{"formula": "P42/nmc tetragonal Hf0.5Zr0.5O2, Ba on 3.12% of cation sites, compensating O vacancies on 1.56% of O sites", "case": "in-plane lattice fixed to the polar phase's (111) plane at -2% biaxial strain, most stable orientation of this phase, one Zr16Hf15BaO63 special quasirandom structure", "xc": "r2SCAN+rVV10", "remark": "this method missed its lab check; the tetragonal cell is distorted, and is tetragonal only on average", "average low-frequency dielectric constant at constant strain": 27.8, "static permittivity normal to the film at fixed strain, with its fourfold axis at about 55° to the film's normal": 29.6, "lowest eigenvalue of the clamped static dielectric tensor": 19.7, "intermediate principal static dielectric constant at constant strain": 29.7, "largest principal static dielectric constant at fixed strain": 34.0}
{"formula": "O-covered Pt(111) (3.7 O atoms per nm² on the terrace)", "case": "etch step *PtO + *O → PtO2(g) (the Pt is an adatom, and takes O from the terrace), cell area 1.07 nm²", "xc": "transition-state theory on r2SCAN+rVV10", "remark": "not checked against measurements; its electronic state is in doubt; the path was followed in a higher electronic state; the products lie above the transition state", "lg(k/s⁻¹) for passage over the barrier at 25 °C": -0.2, "lg(k/s⁻¹) for passage over the barrier at 250 °C": 5.6, "lg(k/s⁻¹) for passage over the barrier at 600 °C": 8.6}
{"formula": "an antiparallel bilayer of SnSe2 on GaSe in AbbA BaC stacking", "case": "sites lettered from the bottom, anions in capitals, strained to a common lattice", "xc": "LDA", "remark": "not checked against measurements", "valence-band maximum (VBM) vs. vacuum above the slab [eV]": -5.864, "conduction band edge with respect to the vacuum level above the slab [eV]": -5.430}
{"formula": "amorphous SiO2 with 4.1 Si-CH3 per nm²", "case": "surface Si atom (bonded to 3 O, and to Cl of the adsorbate; 1.3 Å below the adsorbate-free surface's top heavy atom) beside reacted SiCl4 (split into Cl3Si (on O) and Cl (on Si)), coverage 0.69 per nm²", "xc": "r2SCAN+rVV10", "remark": "one small patch, and a learned potential made the glass; other products may be lower", "shortest Si–O bond length [Å]": 1.59, "longest Si–O bond length [Å]": 1.60, "d(Si–Cl_ads) [Å]": 2.03}
{"formula": "RhAl", "sg": "Pm-3m", "case": "randomly placed Al atoms on Rh sites, 2.8 per 100 lattice sites, or 6% of the Rh sites", "xc": "PBEsol", "typical spacing from one rhodium atom to the closest other rhodium atom [Å]": 2.97, "typical d_NN(Rh→Al) [Å]": 2.56, "typical spacing from one aluminum atom to the closest other aluminum atom [Å]": 2.91}
{"formula": "amorphous indium gallium zinc oxide with an atomic ratio of In:Ga:Zn = 1:1:2", "case": "hydroxyl's O at interstitial H (charge -1; with two electrons trapped on metals)", "xc": "LAK ΔSCF on r2SCAN geometries", "remark": "a learned potential made the glass; some sites may ionize in a larger cell; some sites aren't minima in HSE06; most sites include a lasting rearrangement of the glass; most sites are probably less stable than at charge +1", "O 1s binding energy shift scatter (1σ, 21 sites) [eV]": 0.42}
{"formula": "gaseous SiOI2", "case": "name: diiodooxosilicon", "xc": "PBE0-D3(BJ)//ωB97X-D3(BJ)", "remark": "not checked against measurements", "vertical EA [eV]": 0.95, "adiabatic EA [eV]": 2.27, "VDE (anion) [eV]": 3.16}
{"formula": "gas-phase ion-pair dissociation e⁻ + LuOF → LuO⁺ + F⁻ + e⁻", "xc": "PBE0-D3(BJ)//ωB97X-D3(BJ)", "remark": "not checked against measurements", "thermodynamic threshold (T = 0 K) [eV]": 9.20}
{"formula": "B1 magnesium oxide", "case": "P replacing Mg (P_Mg), net charge +3 e", "xc": "PBEsol", "P self-force constant (same in all directions) [eV/Å²]": 32.2}
{"formula": "wz-Al0.83Sc0.17N with a cation-site Y concentration of 2.08%", "case": "fully relaxed Al39Sc8YN48 supercell, one special quasi-random structure", "xc": "r2SCAN+rVV10", "mass per unit volume [g/cm^3]": 3.393, "effective polar phonon frequency perpendicular to the c axis [1/cm]": 634, "effective frequency of polar phonons polarised along c [1/cm]": 548}
{"formula": "HfO2:(Gd,Ta) in the polar Pca2₁ phase, on 6.25% and 6.25% of cation sites respectively", "case": "zero external stress, one Hf28Gd2Ta2O64 SQS supercell, one domain, index 1 for the long axis and 3 for the polar axis, pointing along P relative to fluorite", "xc": "LDA", "remark": "not checked against measurements", "piezoelectric charge constant d33 [pm/V]": -2.8, "piezoelectric charge constant d31 [pm/V]": -1.5, "piezoelectric charge constant d32 [pm/V]": -1.8, "piezoelectric charge constant d15 [pm/V]": -1.5, "piezoelectric charge constant d24 [pm/V]": 8.1, "clamped-film piezoelectric coefficient d33,f along c [pm/V]": -4.00}
{"formula": "gas-phase C2H5Cl fragmenting into C2H5 and atomic chlorine", "case": "parent molecule: chloroethane", "xc": "ωB97M-V//ωB97X-D3(BJ)", "remark": "not checked against measurements", "BDE at 0 K [eV]": 3.61}
{"formula": "ferroelectric lithium niobate", "case": "Mg replacing Nb (Mg_Nb)", "xc": "HSE06", "remark": "a further charge may be stable", "highest stable charge state [e]": 2, "lowest stable defect charge state [e]": -3}
{"formula": "P42/nmc tetragonal ZrO2, Sc on 6.25% of cation sites, compensating O vacancies on 1.56% of O sites", "case": "in-plane lattice fixed to the polar phase's (001) plane at -3% biaxial strain, most stable orientation of this phase, one Zr30Sc2O63 special quasirandom structure", "xc": "r2SCAN", "remark": "the same calculation in r2SCAN+rVV10 missed its lab check", "energy above the polar Pca2_1 film [meV per formula unit]": -20.6}
{"formula": "cobalt aluminide", "sg": "#221", "case": "cobalt atoms randomly occupying aluminum lattice sites, defects on 11.8 out of 100 sites in the crystal or 24% of aluminum positions, ferromagnetic start, no atomic motion, orientational average, majority and minority spins conducting in parallel", "xc": "r2SCAN + Kubo-Greenwood on PBEsol geometries", "remark": "not checked against measurements; spin mixing could raise it severalfold; functionals differ widely on it; this functional tends to overestimate metals' moments", "residual resistivity ρ_0 [uOhm cm]": 49.6, "concentration-normalised residual resistivity of the defects [μΩ cm per % of sites]": 4.2}
{"formula": "pristine TiN(100) against an amorphous SiO2 surface carrying 4.1 OH groups per nm²", "case": "initial uptake of (1-ethyl-1,4-cyclohexadiene)(ethylbenzene)ruthenium after the inhibitor 3-hexyne (100 Pa; a full layer wherever it stays), precursor partial pressure 10 Pa", "xc": "transition-state theory on rev-vdW-DF2//r2SCAN+rVV10 (no better than guessing on published processes)", "remark": "this method missed its lab check on sticking probabilities; first steps on ideal surfaces, not a film's selectivity; one patch of a glass that a learned potential made; the limits are for a further step that takes 1 s or no time; the reference surface relaxed to a lower form; the slab has a lower form; this approach missed its lab check on selectivity; uptake on SiO2 is rough; uptake on TiN(100) may be too low", "lower limit of log10(uptake rate on TiN(100) / uptake rate on SiO2) at 150 °C": -10.2, "lower limit of log10(uptake rate on TiN(100) / uptake rate on SiO2) at 250 °C": -8.2, "lower limit of log10(uptake rate on TiN(100) / uptake rate on SiO2) at 350 °C": -31.9, "log10 of the TiN(100)/SiO2 uptake rate ratio, upper limit, at 150 °C": -4.1, "log10 of the TiN(100)/SiO2 uptake rate ratio, upper limit, at 250 °C": -0.4, "log10 of the TiN(100)/SiO2 uptake rate ratio, upper limit, at 350 °C": -24.7}
{"formula": "scandium-doped HfO2 in the polar Pca2_1 phase, Sc on 12.5% of cation sites with compensating V_O on 3.12% of O sites", "case": "(001) film, biaxial strain ε = +2%, one quasi-random cation arrangement in a Hf28Sc4O62 cell", "xc": "r2SCAN", "remark": "not checked against measurements", "a-axis lattice parameter [Å]": 5.325, "lattice constant b [Å]": 5.141, "c-axis length [Å]": 5.016}
{"formula": "an O vacancy near the interface of amorphous SiO2 on amorphous InGaZnO4 (model 2)", "case": "0.4 Å into the amorphous SiO2 from interface 1, total charge +1, reaction: H in the O vacancy → the vacancy + H on a nearby anion", "xc": "HISS + transition-state theory with a kT/h prefactor", "remark": "one path at one site in one model; an end point may not be fully relaxed; may include a change elsewhere in the stack; more than one step, with one saddle converged; not checked against measurements", "common logarithm of the forward rate coefficient in s⁻¹, with zero-point correction, at 125 °C": -20.3, "common logarithm of the forward rate coefficient in s⁻¹, with zero-point correction, at 400 °C": -6.5}
{"formula": "polar orthorhombic (Pca21) HfO2 with Ba on 3.12% of the cation sites and compensating vacancies on 1.56% of the O sites", "case": "(001) film at -3% biaxial strain, one quasi-random Hf31BaO63 cell, single domain, axis 1 the long one and 3 along the polarization as counted from fluorite", "xc": "PBEsol", "remark": "not checked against measurements", "piezoelectric stress coefficient e31 [C/m²]": -0.68, "piezoelectric stress coefficient e32 [C/m²]": -1.69, "piezoelectric stress coefficient e15 [C/m²]": 0.02, "piezoelectric stress coefficient e24 [C/m²]": 0.78}
{"formula": "Σ9(221)[1-10] STGB in CsCl-type RuAl with Ru substituted for Al", "case": "number of solute atoms per unit GB area = 1.25 nm⁻²", "xc": "PBEsol", "remark": "not checked against measurements", "lowest segregation energy relative to the same kind of site in bulk RuAl (negative if bound) [eV]": -0.55}
{"formula": "4H-silicon carbide", "sg": "#186", "case": "O–P complex (O_C–P_C), 4H polytype, charge +1, on the C site with 4 Si at 1.89 Å, atom: P with 4 Si at 2.16 to 2.24 Å, part of the defect", "xc": "HSE06 ΔSCF on r2SCAN geometries", "remark": "such values missed their lab check, which had only other elements", "P 2p core-level shift with respect to P_Si in the +1 charge state [eV]": -3.07}
{"formula": "the gas-phase reaction InH2(NEt2) → InH + HNEt2", "xc": "CCSD(T)//PBE0-D3(BJ)", "remark": "not checked against measurements", "enthalpy of activation at 298 K (one step) [kJ/mol]": 183.2}
{"formula": "a-InGaZnO (In:Ga:Zn = 2:1:1) with one O atom replaced by F", "case": "site-averaged, E_F at the CBM, relative to ½F2 and ½O2", "xc": "HISS", "remark": "a learned potential made the glass; not checked against measurements; the sites that gave a value needn't be typical; some sites trap no further electrons; some of its traps are shallow in r2SCAN, and may ionise in a larger cell", "formation energy of the defect in the -1 charge state [eV]": 0.62}
{"formula": "the second intermediate in the aqueous cleavage of the In-O bond of In(OH)2(H2O)-OIn(OH)2(H2O) (a cluster model of In2O3) by H2SO4", "case": "3 further explicit waters, etchant at 1 mol/L, its parts already together, a path on which the metal first binds the new group; at this point: with the bond whole and a new group other than water on the metal", "xc": "B3LYP-D4/C-PCM", "In–O distance to the leaving group [Å]": 2.440}
{"formula": "atomic Cl adsorbed on hydroxylated wurtzite ZnO(10-10), with 3.0 terminal OH, 3.0 bridging OH and 3.0 H2O per nm²", "case": "coverage 0.75 per nm²", "xc": "r2SCAN+rVV10", "remark": "not checked against measurements", "electronic adsorption energy ΔE_ads, exothermic negative [eV]": -1.19, "energy of adsorption from half an isolated Cl2 molecule [eV]": 0.12}
{"formula": "a-Si2N2O (NH2: 1.7 nm⁻², OH: 3.4 nm⁻², NH: 3.4 nm⁻²)", "case": "reaction N-H* + MoF6 → N-MoF5* + HF, supercell area of 1.18 nm²", "xc": "rev-vdW-DF2//r2SCAN+rVV10", "remark": "not checked against measurements; its edge-sharing tetrahedra may be unusually reactive; one patch of a glass that a learned potential made; other bonds change too; the adsorbed by-product has given its proton to another atom; the slab has a lower form", "E(adsorbed products) − E(separated reactants) [eV]": -0.92, "energy of desorption of the volatile product [eV]": 1.00}
{"formula": "niobium diboride", "sg": "#191", "case": "interstitial Cu atom (Cu_i)", "xc": "optB86b-vdW on r2SCAN geometries", "remark": "not checked against measurements; it pushes an atom of B off its site", "solution energy of Cu relative to bulk Cu [eV]": 6.05}
{"formula": "substitutional nitrogen impurity (N_O) in amorphous InGaZnO4", "case": "O site with Ga–O = 1.82 Å and In–O = 2.10, 2.11 Å before defect formation", "xc": "HSE06 (relaxed in HSE06)", "remark": "a learned potential made the glass; not checked against measurements, and a related check on crystals missed; one site in one model", "energy change on filling the oxygen vacancy from ½N2 (charge 0 before and -1 after, Fermi level at the conduction band edge, negative if favourable) [eV]": 0.77, "energy change on filling the oxygen vacancy from ½N2 (charge +2 before and -1 after, Fermi level at the conduction band edge, negative if favourable) [eV]": 0.42}
{"formula": "gaseous AlF(OH)", "case": "name: fluoro(hydroxo)aluminium", "xc": "r2SCAN-D4//ωB97X-D3(BJ)", "remark": "not checked against measurements", "vertical ionization potential [eV]": 8.93, "IE_ad [eV]": 8.08, "vertical EA [eV]": 1.22, "adiabatic EA [eV]": 1.47, "VDE (anion) [eV]": 1.74}
{"formula": "V_O–N complex near the a-Al2O3/a-InGa3Zn2O8 interface", "case": "d_int = 5.2 Å (in a-Al2O3, from interface #1)", "xc": "r2SCAN", "remark": "one site in one model; the same calculation in HSE06 missed its lab check", "defect level (+3/+2) above E_V of a-InGa3Zn2O8 [eV]": 0.68, "defect level (+2/+1) above E_V of a-InGa3Zn2O8 [eV]": 0.74, "defect level (+2/0) above E_V of a-InGa3Zn2O8 [eV]": 0.74, "defect level (+1/0) above E_V of a-InGa3Zn2O8 [eV]": 0.74, "defect level (0/-1) above E_V of a-InGa3Zn2O8 [eV]": 1.46}
{"formula": "perovskite SrTiO3 with 1 Al for Ti and 1 interstitial H in 8 formula units", "case": "lowest arrangement found, stress-free, space group P1, pseudocubic axes a ≤ b ≤ c", "xc": "r2SCAN+rVV10", "remark": "this method missed its lab check; the cell is polar, so this may be a frozen ferroelectric's response; omits the quantum motion that keeps real SrTiO3 non-polar", "soft-mode frequency (E ∥ a) [1/cm]": 115, "wavenumber of the soft transverse optical phonon polarised along b [1/cm]": 114, "ω_soft (E ∥ c) [1/cm]": 55, "proportion of the ionic dielectric response along a arising from the soft phonon": 0.26, "b-axis soft-mode contribution normalized to the b-axis ionic dielectric constant": 0.38, "c-axis soft-mode contribution normalized to the c-axis ionic dielectric constant": 0.84}
{"formula": "Al1 Sc1", "sg": "#221", "case": "one Cl atom captured by the Sc monovacancy, Cl surrounded by 1 Al and 4 Sc, one Al atom transferred from the Al to the Sc sublattice", "xc": "RPBE on rescaled r2SCAN geometries", "remark": "not checked against measurements", "binding energy of interstitial chlorine to the vacancy excluding ZPE (positive for attraction) [eV]": 1.09, "Cl–vacancy binding energy (relative to interstitial Cl, positive for attraction, with r2SCAN ZPE correction) [eV]": 1.10}